Calculated properties

crystal; symmetry; system; functional; remark; result
HfZrO4; Pc; tantalum-strontium pair (TaHf–SrHf), an ordered alloy; HSE; -; "binding energy (positive if they attract) (Fermi level at mid-gap) 0.47 eV; binding energy (positive if they attract) (between neutral defects) 3.63 eV"
MgCd7Te8; F-43m; (110) surface, ending in half a plane of Cd4Te4 over MgCd3Te4, from the bulk band edges; r2SCAN+rVV10; -; electron affinity 4.36 eV
chalcopyrite CdSnAs2; I-42d; arsenic antisite on the cadmium site (AsCd), in the growth that favours it most; r2SCAN+rVV10 with HSE06 band edges; further charges may be stable; formation energy with Fermi level in mid gap 1.18 eV
NH4Zn4(NH3)(PO4)3(01-1) slab; P-1; terminated by H (out of H2O), with O, HO (out of H2O) and N beneath; r²SCAN; -; "filled surface states above valence top 0.57 eV; tensile surface stress averaged over directions 0.5 N/m"
TbCo2In(100) slab; Pmma; terminated by half a plane of Co, with TbCoIn beneath; r²SCAN; -; tensile surface stress averaged over directions 2.1 N/m
La5Si2BO13(010) slab; Pm; terminated by half a plane of La, with 2 O beneath, from the bulk band edges; r²SCAN; -; ionization energy 4.49 eV
LuNb6Cl18; R-3; neutral chlorine vacancy (VCl), site 18f at 0.03 0.25 0.94, Cl-rich; r2SCAN+rVV10; -; unrelaxed formation energy 3.76 eV
Hg4TeS3(010) slab; Pmn21; Hg2S2-terminated, with Hg beneath; r2SCAN+rVV10; -; surface energy 0.32 J/m2
In6.25Ga0.75Te10; R32; random solid solution; HSE; -; "gaps to the conduction edge at other points (zone-boundary point k = (0.5, 0, 0.5)) 1.82 eV; gaps to the conduction edge at other points (near k = (0, 0.6, 0.48)) 1.83 eV"
α-V2O5; -; silicon-for-vanadium substitution (Si_V); r2SCAN+rVV10 with HSE06 band edges; -; "transition level above valence band (0/-1) 1.96 eV; transition level below conduction band (0/-1) 1.30 eV"
Cu2ZnSiS4; Pc; Al on Si's site, in the growth that favours it most; r2SCAN with HSE06 band edges; -; formation energy with Fermi level in mid gap -0.18 eV
α-Ge; -; substitutional sulfur dopant (SGe); r2SCAN with HSE06 band edges; further charges may be stable; "unpaired electrons (charge +2) 0.00; unpaired electrons (charge +1) 1; unpaired electrons (charge 0) 0.00; unpaired electrons (charge -2) 0.00"
LaSi2P6(110) slab; Cmc21; terminated by 2 P, with LaSiP beneath, from the bulk band edges; r²SCAN; -; electron affinity 4.16 eV
MgIn2N2(10-14) slab; R-3m; In-terminated, with N beneath, from the bulk band edges; r²SCAN; -; ionization energy 4.05 eV
ThS2Br2; C2/m; -; r2SCAN+rVV10; -; energy of formation -1.66 eV/atom
SrGaGe; P63/mmc; neutral germanium vacancy (VGe), Ge-rich; r²SCAN; -; unrelaxed formation energy 2.19 eV
Y3Mg2TiS8(10-11) slab; R-3m; terminated by half a plane of Y, with Mg beneath; r²SCAN; -; outer atoms move out from slab middle (Y) -0.41 Å
Li4P2S6; P-3m1; fluorine-for-sulfur substitution (FS), site 6i at 0.44 0.56 0.75; HSE; -; "transition level above valence band (+1/-1) 1.66 eV; transition level below conduction band (+1/-1) 2.07 eV"
Tl3SbS4(001) slab; P-1; Tl-terminated, with S beneath, from the bulk band edges; HSE; -; ionization energy 5.16 eV
2H-WSe2; P63/mmc; interstitial cobalt (Co_i); HSE; -; emission width at 300 K (hole capture at charge 0) 0.26 eV
Ga0.625V0.375N; P63mc; random alloy; r²SCAN; -; energy of formation -0.69 eV/atom
Bi4Te3S3; R3m; sulfur vacancy (VS), site 3a at 0 0 0.69; r2SCAN+rVV10 with HSE06 band edges; further charges may be stable; "transition level above valence band (+2/0) 0.69 eV; transition level below conduction band (+2/0) 0.04 eV"
YAG (Y3Al5O12); -; tantalum-for-yttrium substitution (TaY); HSE; -; "transition level above valence band (+2/+1) 3.47 eV; transition level below conduction band (+2/+1) 2.83 eV; transition level above valence band (+1/0) 4.96 eV; transition level below conduction band (+1/0) 1.34 eV; transition level above valence band (0/-1) 6.13 eV; transition level below conduction band (0/-1) 0.18 eV"
monoclinic Ge3SeS2; P21/m; terbium substitutional on germanium, 2e site at (0.12, 0.25, 0.15), most favorable growth conditions for the defect; r2SCAN+rVV10 with HSE06 band edges; -; formation energy with Fermi level in mid gap 1.14 eV